Calculated properties

At the r2SCAN level, Zn2NiLi6Si3 [I-4m2, tetragonal] shows a ratio of the second-greatest to the greatest of the three principal plasma energies of 1. According to r2SCAN+D4, AuICl2 [R3m] has a formation energy of -0.3 eV per atom. According to PBEsol, LaLiSb2 [P4/nmm, tetragonal] has a phonon-limited resistivity at 300 K of 30 μΩ cm. At the r2SCAN+rVV10, for the best-conducting or the mean polarisation level, TiTl2S2 [P-3m1, trigonal] shows an energy of the lowest plasmon for the best-conducting or the mean polarisation of 8.22 eV. At the r2SCAN level, Pb2LuSbO6 [P21/c] shows a magnetic moment of 0.0 μB per atom. According to r2SCAN+rVV10 with independent particles and HSE06's gap, InTe [P-3m1] has an electronic permittivity by independent particles of 9.32, a spread of the onset of absorption between polarisations of 1.00 eV, a limiting solar efficiency of a film 500 nm thick of 20.1 % and an absorption coefficient at 589 nm of 5.39 per μm. According to r2SCAN, Ge2SiSe4 [Pc, monoclinic] (remark: or more) has a hole mass in the heaviest direction of 50 mₑ. At the r2SCAN+rVV10 level, ScAgP2S6 [P-31c, trigonal] shows a static dielectric constant of 10.